DFT results

rev-vdW-DF2 predicts that a neutral vacancy on the O sublattice in magnesia (Fm-3m) (supercell of 32 atoms, under oxygen-rich conditions) has a formation enthalpy of 7.25 eV.